- CuRuAlCo (No. 139): DFT (PBEsol) (remark: doubtful: the cell and its end members may not have kept one structure) energy of mixing from CoRu2Cu and CoAl2Cu in the P4/mmm structure -62.12 meV/atom
- Cu₂Ru₃AlCo₂ (No. 107): PET-OMat-S (machine-learned potential) (remark: doubtful: the cell and its end members may not have kept one structure) energy of mixing from CoRu2Cu and CoAl2Cu in the P4/mmm structure -52.13 meV/atom
- Cu₂RuAl₃Co₂ (No. 107): r2SCAN meta-GGA (remark: doubtful: the cell and its end members may not have kept one structure) energy of mixing from CoRu2Cu and CoAl2Cu in the P4/mmm structure -5.096 meV/atom